Ta₂N [P3̄1m], migration of the P interstitial, at rest P takes a site of N and pushes that atom out, at the highest saddle for diffusion in three dimensions, P next to 6 Ta and 1 N, host N displaced off the lattice sites
functional: r2SCAN meta-GGA
shortest P-Ta interatomic distance: 2.29 Å
shortest P-N interatomic distance: 2.78 Å
separation between P and the nearest non-vacant Ta site of the ideal lattice: 2.02 Å
distance from P to the nearest N vacancy: 2.3 Å